{"formula": "N2* dissociation to 2 N* on NH/Mo(110) at a coverage of 7.1 NH/nm²", "case": "1.12 nm² surface supercell", "xc": "rev-vdW-DF2", "remark": "the layer has a lower arrangement that the search missed; the layer rearranges into a higher form than its reference, and a lower one may exist; the search may have missed a lower arrangement of the layer", "N···N distance in the TS, breaking bond [Å]": 1.73, "absolute value of the transition-state imaginary frequency, frozen slab [1/cm]": 630, "total net Bader charge of the adsorbed species in the TS geometry [e]": -1.81, "ZPE difference between transition state and initial state [eV]": -0.05}
{"formula": "the reaction N2* → 2 N* on Si-terminated NbSi2(10-12)", "xc": "rev-vdW-DF2", "N···N distance in the TS, breaking bond [Å]": 1.76, "absolute value of the transition-state imaginary frequency, frozen slab [1/cm]": 463, "total net Bader charge of the adsorbed species in the TS geometry [e]": -2.83, "ZPE difference between transition state and initial state [eV]": -0.05}
{"formula": "dissociation of adsorbed NH2N into adsorbed NH2 and N on Rh(211)", "xc": "rev-vdW-DF2", "N···N distance in the TS, breaking bond [Å]": 1.80, "absolute value of the transition-state imaginary frequency, frozen slab [1/cm]": 382, "total net Bader charge of the adsorbed species in the TS geometry [e]": -0.57, "ZPE difference between transition state and initial state [eV]": -0.04}
{"formula": "decomposition of adsorbed (CH3)2NNH2 to adsorbed N(CH3)2 and NH2 over the Mo/N-terminated (001) surface of β-Mo2N", "xc": "rev-vdW-DF2", "N···N distance in the TS, breaking bond [Å]": 1.78, "absolute value of the transition-state imaginary frequency, frozen slab [1/cm]": 513, "total net Bader charge of the adsorbed species in the TS geometry [e]": -0.17, "ZPE difference between transition state and initial state [eV]": -0.09}